Simulation summary

## 4H-CSi in P6₃mc, S replacing C complexed with a Si-site vacancy, 4H polytype, charge -1, spin 1/2, on the hexagonal site of C and the quasi-cubic site of Si, about C1 symmetry, nucleus: Si with 4 C at 1.85 to 1.89 Å, 1.85 Å from the atom with the most spin
HSE06 results
remark: the isotropic part lacks core polarization
isotropic ²⁹Si hyperfine coupling a: 32.1 MHz
axial ²⁹Si hyperfine coupling b (A∥ = a + 2b): 1.37 MHz

## diamond cubic Si, substitutional Au atom complexed with Na in an interstitial position, charge -1, spin 1/2, about C1 symmetry, nucleus: Si with 3 Si at 2.34 to 2.42 Å, 1 Au at 2.50 Å and 1 Na at 2.77 Å, with the most spin
PBEsol on HSE06 geometries results
remark: the isotropic part lacks core polarization
isotropic ²⁹Si hyperfine coupling a: -141 MHz
axial ²⁹Si hyperfine coupling b (A∥ = a + 2b): -24.6 MHz